Computed values

transition-state theory on HSE06-D3(BJ)//r2SCAN+rVV10 with a ωB97M-V cluster correction predicts that the etch step (*O)SiF3 + H2O(g) → *OH + SiF3(OH)(g) (H2O breaking the last Si-O back bond; once the site has reacted with 1 HF) on α-quartz SiO2(0001) at a coverage of 9.7 F nm⁻² (A_cell = 1.44 nm²) (remark: r2SCAN+rVV10 missed its lab check on barriers) has a log10 reaction rate (s⁻¹ per free site, from gas, 1 Torr, 25 °C) of -13.8, a log10 reaction rate (s⁻¹ per free site, from gas, 1 Torr, 250 °C) of -7.3, a log10 reaction rate (s⁻¹ per free site, from gas, 1 Torr, 600 °C) of -3.7, a log10 k (k in s⁻¹, reaction from the adsorbed state, 25 °C) of -7.9 and a log10 k (k in s⁻¹, reaction from the adsorbed state, 250 °C) of 0.1.
transition-state theory on HSE06-D3(BJ)//r2SCAN+rVV10 gives the reaction O-GaMe2* + O → O-GaOMe* + Me (ligand's substitution by a radical; following O-H* + GaMe3 → O-GaMe2* + CH4; the grafted Ga is bonded to one O and one OH of the surface) on hydroxylated β-Ga2O3(010) with 5.8 terminal and 5.8 bridging OH/nm² (in-plane supercell area 1.37 nm²) (remark: not checked against measurements; a lower path may exist) a base-10 logarithm of the per-site rate (s⁻¹, per free site) of barrier crossing from the gas at 1 Torr and 100 °C of 2.6, a base-10 logarithm of the per-site rate (s⁻¹, per free site) of barrier crossing from the gas at 1 Torr and 200 °C of 3.0, a base-10 logarithm of the per-site rate (s⁻¹, per free site) of barrier crossing from the gas at 1 Torr and 300 °C of 3.2, a base-10 logarithm of the per-site rate (s⁻¹, per free site) of barrier crossing from the gas at 1 Torr and 400 °C of 3.4, a log10 of the surface reaction rate constant in s⁻¹, starting from the adsorbed state, at 100 °C of 7.2 and a log10 of the surface reaction rate constant in s⁻¹, starting from the adsorbed state, at 200 °C of 8.4.
transition-state theory on RPBE//r2SCAN+rVV10 predicts that the reaction Ga(CH3)3(g) → Ga(CH3)2* + CH3* (dissociative adsorption; Ga(CH3)2 goes to the Sb atom and CH3 to the Ga atom) at two bonded surface atoms (bare Ga and bare Sb) on clean GaAs(110) (1.35 nm² cell) (remark: r2SCAN+rVV10 missed its lab check on barriers) has a base-10 logarithm of the per-site rate (s⁻¹, per free site) of barrier crossing from the gas at 1 Torr and 400 °C of -4.9, a base-10 logarithm of the per-site rate (s⁻¹, per free site) of barrier crossing from the gas at 1 Torr and 550 °C of -4.0 and a base-10 logarithm of the per-site rate (s⁻¹, per free site) of barrier crossing from the gas at 1 Torr and 700 °C of -3.4.
transition-state theory on HSE06-D3(BJ)//r2SCAN+rVV10 predicts that the reaction O-AlMe(OiPr)* + H2O → O-Al(OH)(OiPr)* + CH4 (co-reactant's ligand exchange; following O-H* + AlMe2(OiPr) → O-AlMe(OiPr)* + CH4; the grafted Al is bonded to one O and one OH of the surface) on hydroxylated hexagonal La2O3(0001) (10.0 OH nm⁻²) (in-plane supercell area 1.20 nm²) (remark: r2SCAN+rVV10 missed its lab check on barriers) has a base-10 logarithm of the per-site rate (s⁻¹, per free site) of barrier crossing from the gas at 1 Torr and 100 °C of -4.5, a base-10 logarithm of the per-site rate (s⁻¹, per free site) of barrier crossing from the gas at 1 Torr and 200 °C of -3.2, a base-10 logarithm of the per-site rate (s⁻¹, per free site) of barrier crossing from the gas at 1 Torr and 300 °C of -2.4, a base-10 logarithm of the per-site rate (s⁻¹, per free site) of barrier crossing from the gas at 1 Torr and 400 °C of -1.8, a log10 of the surface reaction rate constant in s⁻¹, starting from the adsorbed state, at 100 °C of -3.1 and a log10 of the surface reaction rate constant in s⁻¹, starting from the adsorbed state, at 200 °C of 0.1.
transition-state theory on r2SCAN+rVV10 predicts that the ligand transfer F* + SiCl4 → Cl* + SiFCl3, which hands Cl to a top Sc atom (originally bonded to 6 F) on hexacoordinate site on the (100) face of ScF3 (1.62 nm² slab cell) (remark: this method missed its lab check on barriers) has a log10 of the rate per empty site in s⁻¹ for gas-phase reactant at 1 Torr crossing the barrier at 150 °C of 4.1, a log10 of the rate per empty site in s⁻¹ for gas-phase reactant at 1 Torr crossing the barrier at 250 °C of 3.4, a log10 of the rate per empty site in s⁻¹ for gas-phase reactant at 1 Torr crossing the barrier at 350 °C of 3.0, a log10 of the surface reaction rate constant in s⁻¹ at 150 °C, from the adsorbed state of 8.1, a log10 of the surface reaction rate constant in s⁻¹ at 250 °C, from the adsorbed state of 8.8 and a log10 of the surface reaction rate constant in s⁻¹ at 350 °C, from the adsorbed state of 9.2.
transition-state theory on rev-vdW-DF2//r2SCAN+rVV10 predicts that the reaction N-H* + MoO2Cl2 → N-MoO2Cl* + HCl (first ligand exchange) on θ-TaN(0001), with a full layer of NH in the places of the next N (0.89 nm² cell) (remark: r2SCAN+rVV10 missed its lab check on barriers; a higher saddle may lie on the way; a lower path may exist; its electronic state is in doubt) has a base-10 logarithm of the per-site rate (s⁻¹, per free site) of barrier crossing from the gas at 1 Torr and 100 °C of -3.9, a base-10 logarithm of the per-site rate (s⁻¹, per free site) of barrier crossing from the gas at 1 Torr and 200 °C of -3.0, a base-10 logarithm of the per-site rate (s⁻¹, per free site) of barrier crossing from the gas at 1 Torr and 300 °C of -2.4 and a base-10 logarithm of the per-site rate (s⁻¹, per free site) of barrier crossing from the gas at 1 Torr and 400 °C of -2.0.
transition-state theory on rev-vdW-DF2//r2SCAN+rVV10 gives the reaction AsH3(g) + CH3* → AsH2* + CH4(g) (exchange with a surface group; the molecule's H atom bonds to the surface group's C atom, and the rest of the molecule stays on the surface) at a surface Ga atom at the trench's edge on otherwise clean (001) surface of GaAs in the β2(2×4) structure (neighbouring As capped by H, 2.55 nm² simulation cell) (remark: not checked against measurements) a base-10 logarithm of the per-site rate (s⁻¹, per free site) of barrier crossing from the gas at 1 Torr and 400 °C of -3.5, a base-10 logarithm of the per-site rate (s⁻¹, per free site) of barrier crossing from the gas at 1 Torr and 550 °C of -2.5, a base-10 logarithm of the per-site rate (s⁻¹, per free site) of barrier crossing from the gas at 1 Torr and 700 °C of -1.7, a log10 of the surface reaction rate constant in s⁻¹, starting from the adsorbed state, at 400 °C of 3.8, a log10 of the surface reaction rate constant in s⁻¹, starting from the adsorbed state, at 550 °C of 5.3 and a log10 of the surface reaction rate constant in s⁻¹, starting from the adsorbed state, at 700 °C of 6.3.
transition-state theory on HSE06-D3(BJ)//r2SCAN+rVV10 predicts that the ligand transfer F* + BCl3 → Cl* + BFCl2, which hands Cl to a top Sn atom (originally bonded to 6 F; already with 2 Cl in place of as many F) on SnF4(001) (1.65 nm² cell) (remark: r2SCAN+rVV10 missed its lab check on barriers) has a log10 of the rate per empty site in s⁻¹ for gas-phase reactant at 1 Torr crossing the barrier at 150 °C of -5.3, a log10 of the rate per empty site in s⁻¹ for gas-phase reactant at 1 Torr crossing the barrier at 250 °C of -4.2, a log10 of the rate per empty site in s⁻¹ for gas-phase reactant at 1 Torr crossing the barrier at 350 °C of -3.4, a log10 of the surface reaction rate constant in s⁻¹ at 150 °C, from the adsorbed state of 2.2, a log10 of the surface reaction rate constant in s⁻¹ at 250 °C, from the adsorbed state of 3.8 and a log10 of the surface reaction rate constant in s⁻¹ at 350 °C, from the adsorbed state of 5.0.
transition-state theory on RPBE//r2SCAN+rVV10 predicts that the reaction SiHCl3(g) → SiHCl2* + Cl* (dissociative adsorption) at the two atoms of one dimer (bare Si and bare Si) on otherwise H-passivated 3C-SiC(001)-2×1 (in-plane supercell area 1.52 nm²) (remark: r2SCAN+rVV10 missed its lab check on barriers) has a base-10 logarithm of the per-site rate (s⁻¹, per free site) of barrier crossing from the gas at 1 Torr and 1100 °C of -0.5, a base-10 logarithm of the per-site rate (s⁻¹, per free site) of barrier crossing from the gas at 1 Torr and 1350 °C of -0.1 and a base-10 logarithm of the per-site rate (s⁻¹, per free site) of barrier crossing from the gas at 1 Torr and 1600 °C of 0.1.
transition-state theory on HSE06-D3(BJ)//r2SCAN+rVV10 gives the ligand transfer F* + HBr → Br* + HF, which hands Br to a top Hf atom (originally bonded to 6 F) on amorphous HfF4 (1.39 nm² cell) (remark: r2SCAN+rVV10 missed its lab check on barriers; one site of one small amorphous model; the products lie above the transition state) a log10 of the rate per empty site in s⁻¹ for gas-phase reactant at 1 Torr crossing the barrier at 150 °C of 2.7, a log10 of the rate per empty site in s⁻¹ for gas-phase reactant at 1 Torr crossing the barrier at 250 °C of 2.6, a log10 of the rate per empty site in s⁻¹ for gas-phase reactant at 1 Torr crossing the barrier at 350 °C of 2.5, a log10 of the surface reaction rate constant in s⁻¹ at 150 °C, from the adsorbed state of 8.2, a log10 of the surface reaction rate constant in s⁻¹ at 250 °C, from the adsorbed state of 9.1 and a log10 of the surface reaction rate constant in s⁻¹ at 350 °C, from the adsorbed state of 9.7.
transition-state theory on RPBE//r2SCAN+rVV10 predicts that the etch step *Zn + *SH + HBr(g) → *Zn-Br + H2S(g) (HBr turning SH into H2S; once the site has reacted with 1 HBr) on bare ZnS(110) of the F4̄3m zinc-blende polymorph (1.22 nm² slab cell) (remark: not checked against measurements; a higher saddle may lie on the way; a lower path may exist; the barrier may be largely the molecule's release from another site; the saddle may be that of another motion) has a log10 of the rate per empty site in s⁻¹ for gas-phase reactant at 1 Torr crossing the barrier at 25 °C of -8.7, a log10 of the rate per empty site in s⁻¹ for gas-phase reactant at 1 Torr crossing the barrier at 250 °C of -3.6, a log10 of the rate per empty site in s⁻¹ for gas-phase reactant at 1 Torr crossing the barrier at 600 °C of -0.8 and a log10 of the surface reaction rate constant in s⁻¹ at 25 °C, from the adsorbed state of 0.1.
transition-state theory on ωB97M-V//r2SCAN+rVV10 predicts that the reaction GeH4(g) → GeH3* + H* (dissociative adsorption; GeH3 goes to the N atom and H to the Ga atom) at two top atoms that face each other across a trough (bare Ga and bare N) on clean GaN(10-10) (1.32 nm² cell) (remark: r2SCAN+rVV10 missed its lab check on barriers) has a base-10 logarithm of the per-site rate (s⁻¹, per free site) of barrier crossing from the gas at 1 Torr and 700 °C of 2.7, a base-10 logarithm of the per-site rate (s⁻¹, per free site) of barrier crossing from the gas at 1 Torr and 900 °C of 2.8, a base-10 logarithm of the per-site rate (s⁻¹, per free site) of barrier crossing from the gas at 1 Torr and 1100 °C of 2.8, a log10 of the surface reaction rate constant in s⁻¹, starting from the adsorbed state, at 700 °C of 9.9, a log10 of the surface reaction rate constant in s⁻¹, starting from the adsorbed state, at 900 °C of 10.3 and a log10 of the surface reaction rate constant in s⁻¹, starting from the adsorbed state, at 1100 °C of 10.5.